First-principles data

[r²SCAN] Sc7WSi16 in Cc, far pair: shortest distance between the two W atoms = 7.523 Å
[r²SCAN] Co8Al7W in Cmmm, middle pair: shortest distance between the two W atoms = 4.051 Å
[r²SCAN] Ti7WSn2C4P2 in Cm, close pair: shortest distance between the two W atoms = 2.876 Å